DFT results

Q: What does r2SCAN meta-GGA give for the 193Ir Mössbauer effect in Fe3Ni4Ir (C2/m, No. 12)?
A: The quadrupole splitting (QS) at the Ir site is 0.83 mm/s, the iridium electric field gradient (V_zz) is 4.99 ×10²¹ V/m² and the η of the EFG at Ir is 0.68.